Simulation summary

PBEsol run on SnGeSTe (R3m), -3.6% biaxial strain in the (0001) plane finished: strain energy per atom = 19.65 meV per atom, average in-plane stress (tensile positive) = -3.351 GPa
PBEsol run on Ta2VN3 (P-6), -2.25% (0001) biaxial strain, out-of-plane dimension fixed finished: strain energy per atom = 26.13 meV per atom, average in-plane stress (tensile positive) = -18.56 GPa